{"compound": "tetragonal MgSc2ZrO", "space_group": "P4/mmm, tetragonal", "method": "DFT (PBEsol)", "density of states within about 0.2 eV of the Fermi energy [states/eV per atom]": 0.590, "VRH shear modulus G [GPa]": 64.67, "VRH-averaged elastic modulus E [GPa]": 160.4, "second-order elastic constant C11 [GPa]": 169.4, "second-order elastic constant C12 [GPa]": 65.94, "second-order elastic constant C13 [GPa]": 63.81}
{"compound": "tetragonal YNiHgSi2", "space_group": "I-4m2, tetragonal", "method": "DFT-LDA", "remark": "without LO-TO splitting", "ω_max(Γ) [cm⁻¹]": 493}
{"compound": "hexagonal Sc3GaO", "space_group": "P6_3/mmc, hexagonal", "method": "DFT (PBEsol)", "average volume per atom [Å³/atom]": 16.2}
{"compound": "cubic IrPdCuAl", "space_group": "F-43m, cubic", "method": "GAM", "average volume per atom [Å³/atom]": 13.8}
{"compound": "tetragonal Ir2MnAl", "space_group": "P4/mmm, tetragonal", "method": "r2SCAN meta-GGA", "remark": "without LO-TO splitting", "ω_max(Γ) [cm⁻¹]": 374}
{"compound": "Hf3TaIn8", "space_group": "I4/mmm", "method": "DFT (PBEsol)", "average volume per atom [Å³/atom]": 22.2}
{"compound": "rhombohedral MgCd2CoO4", "space_group": "R3m, rhombohedral", "method": "DFT (PBEsol)", "remark": "not the ground state", "net spin moment [μ_B/atom]": 0.39}
{"compound": "bismuthinite (Bi2S3)", "space_group": "Pnma", "system": "-1.6% uniaxial strain along [001]", "method": "r2SCAN+D3(BJ)", "E_strain [meV atom⁻¹]": 1.155, "applied uniaxial stress (σ > 0 for tension) [GPa]": -0.934}